DFT results

According to PET-OMat-S (machine-learned potential), Al₃CuNi₃Fe (P4mm, No. 99) has a lowest ω_opt(Γ) (< 0 if imaginary) of 116.8 cm-1.

According to r2SCAN meta-GGA, Li2IBr (P4/mmm) has a lowest ω_opt(Γ) (< 0 if imaginary) of -78.19 cm-1.

According to DFT (PBEsol), CSi₃O₈ (Cmmm, No. 65) has a lowest ω_opt(Γ) (< 0 if imaginary) of -642.5 cm-1.

At the DFT-LDA level, In₂PAs (P4̄m2, No. 115) (uniaxially strained by +2% along [001], zero transverse strain) shows a lowest ω_opt(Γ) (< 0 if imaginary) of 58.67 cm-1.

At the PET-OMat-S (machine-learned potential) level, AuNiPdSn (P3m1) shows a lowest ω_opt(Γ) (< 0 if imaginary) of 86.60 cm-1.

According to PET-OMat-S (machine-learned potential), MoVH (Cm, No. 8) has a lowest ω_opt(Γ) (< 0 if imaginary) of 174.9 cm-1.

At the EAM (force field) level, B2 NiAl (Pm-3m) (+1.5% biaxial strain in the (001) plane, other dimensions held) shows a lowest ω_opt(Γ) (< 0 if imaginary) of 305.8 cm-1.

According to rev-vdW-DF2, hexagonal BN ([112̄0], [11̄00] shear strain component = +1.5%) has a lowest ω_opt(Γ) (< 0 if imaginary) of 35.43 cm-1.